cyclo[CCCH2CH2CH(O)CCHCH] adsorbed on Ir(100) was studied in rev-vdW-DF2, where its shortest adsorbate-to-substrate O–Ir bond distance equals 2.13 Å, its shortest adsorbate-to-substrate C–Ir bond distance equals 1.98 Å, its O-C bond length of the adsorbed species equals 1.46 Å and its longest C–C bond in the adsorbed species equals 1.56 Å.